Simulation summary

V3Ir (Fm-3m), (110) surface, 8.4 Å film / optB88-vdW / calculated electronic band gap: 0.00 eV; vs measured: bulk V3Ir (A15, Pm-3n): band gap = 0 eV (a metal, no gap)
2H-YCuO2 (P6_3/mmc), Pb_Y, 1/8 substitution / rev-vdW-DF2 (remark: doubtful) / total magnetic moment per cell: 0.096 μB / largest on-site spin moment: 0.014 μB
SrPdNiSb2 (P4/nmm), neutral Ni-on-Pd antisite, 30-atom cell, from the pure elements / rMS-RPBEl (remark: doubtful: it includes the strain energy of another functional's geometry) / defect formation energy: 0.64 eV
VNi3Se4 (P-43m), Pt substituting for Ni, 1 in 12 / DFT-LDA (remark: doubtful: it includes the strain energy of another functional's geometry) / substitution energy E_sub: 0.41 eV
Nb3Si2 (P4/mbm), Au_Si, 1/12 substitution / vdW-DF3-opt1 / near-Fermi-level density of states (DOS, window half-width ≈ 0.4 eV): 0.532 states/eV per atom
Mn2FePtNi4 (P-1) / HSE06 hybrid DFT / magnetization M: 1.75 μ_B/atom
full-Heusler MnCo2Sn, Cu_Sn, 1/8 substitution / r2SCAN meta-GGA / near-Fermi-level density of states (DOS, window half-width ≈ 0.4 eV): 0.596 states/eV per atom / DOS spin polarization near E_F: -10.59 % / total magnetic moment per cell: 43.19 μB / largest on-site spin moment: 3.498 μB
SnGeTe3 (Ima2), (010)-oriented surface, 12.6 Å thick film / HSE12 (remark: doubtful: it includes the strain energy of another functional's geometry) / surface energy σ: 0.05 J/m^2
Pd2Si (P31m), Al substituting for Pd (4-fold site), 1 in 18 / PET-OMat-S (machine-learned potential) / substitution energy E_sub: 1.09 eV
MoP2 (Cmc2_1), Nb_Mo, 1/12 substitution / OFR2 (remark: doubtful: it includes the strain energy of another functional's geometry) / substitution energy E_sub: -0.39 eV
CaRhBi (Pnma) / rev-vdW-DF2 / near-Fermi-level density of states (DOS, window half-width ≈ 0.4 eV): 0.640 states/eV per atom
La6In2C (Fm-3m), Zn_In, 1/8 substitution / r2SCAN meta-GGA / substitution energy E_sub: 1.46 eV
Ca3Au4Zn2In2 (P-3m1), In_Zn (q = 0), 33 atoms/cell / SG4 / near-Fermi-level density of states (DOS, window half-width ≈ 0.4 eV): 0.479 states/eV per atom
BaGaSbF (P4/nmm), (100) surface, 7.2 Å film / DFT (PBEsol) (remark: doubtful) / near-Fermi-level density of states (DOS, window half-width ≈ 0.2 eV): 0.215 states/eV per atom
YZrAs (P4/nmm), (100)-oriented surface, 10.2 Å thick film / PET-OMAD-S (machine-learned potential) / surface energy σ: 1.41 J/m^2
Ba3Mg2Cu2Sb4 (P-3m1) / B3LYP / calculated largest gap near E_F: 1.202 eV / calculated energy gap between occupied and unoccupied states: 1.202 eV
Sc3Ir2In3 (P-62m) / PET-OMAD-S (machine-learned potential) / formation energy from the elements: -0.70 eV per atom
ScHfN2 (P4/mmm), Bi_Hf, 1/8 substitution / DFT (PBEsol) / substitution energy E_sub: 7.41 eV
Zr6Al2P (P-62m), Zr_i (q = 0), 27 atoms/cell / TM / near-Fermi-level density of states (DOS, window half-width ≈ 0.4 eV): 0.860 states/eV per atom
Ru3CuAl8 (Immm), (010) surface, 4.2 Å film / r2SCAN meta-GGA / near-Fermi-level density of states (DOS, window half-width ≈ 0.2 eV): 0.379 states/eV per atom
UNi2Al3 (Cmmm), V_Al (q = 0) (site 2 of 2), 36 atoms/cell / DFT (PBEsol) / mean outward displacement of first-shell atoms from the defect site: -0.147 Å / largest displacement magnitude among host-lattice atoms: 0.356 Å
Fe6Co (I4/mmm) / MACE-MPA-0 (machine-learned potential) / lowest optical-branch frequency at the BZ center (negative for an imaginary mode): 126.5 cm⁻¹
TiAuAl (F-43m) / HSE06 hybrid DFT / a: 6.054 Å / crystal density: 8.137 g/cm^3 / mean distance to the closest neighbouring atom: 2.621 Å / average nearest-neighbor distance around Al (CN = 4): 2.621 Å
Y2VAsO8 (I-4m2), (100)-oriented surface, 10.6 Å thick film / EV93 / electron affinity (EA): 3.49 eV
Engel's salt (KMgH9C2O10) / HSE06 hybrid DFT / a: 5.311 Å / b-axis length: 6.686 Å / lattice parameter c: 7.097 Å
BaV3O8 (P2_1/m) / HSE06 hybrid DFT (remark: doubtful) / calculated largest gap near E_F: 2.799 eV
Pt3Te8 (R-3), V_Te (q = 0) (2-fold site), in the tellurium-rich limit, using a cell of 33 atoms / SevenNet-0 (machine-learned potential) (remark: doubtful: it relaxed to a cell whose proportions differ from the given one's by over 8%) / defect formation energy: 0.56 eV
D8m Mo5Si3 / DFT (PBEsol) / near-Fermi-level density of states (DOS, window half-width ≈ 0.4 eV): 0.648 states/eV per atom
ScCu4P2 (P4_2/mnm), V_Sc (q = 0), 28-atom simulation cell, with respect to the elemental phases / PET-OMat-S (machine-learned potential) / defect formation energy: 3.14 eV
SnGe4Si (Pm), neutral Si-on-Ge antisite (site 2 of 8), 24-atom cell, from the pure elements / HSE06 hybrid DFT (remark: doubtful: it includes the strain energy of another functional's geometry) / defect formation energy: 0.05 eV
Sr3PbCu2O6 (C2) / PBEsol+SOC / magnetization M: 0.00 μ_B/atom
ordered In0.5Al0.5P0.25As0.75 (Amm2), Al_i (q = 0), 32-atom simulation cell, with respect to the elemental phases / MACE-MPA-0 (machine-learned potential) / defect formation energy: 1.95 eV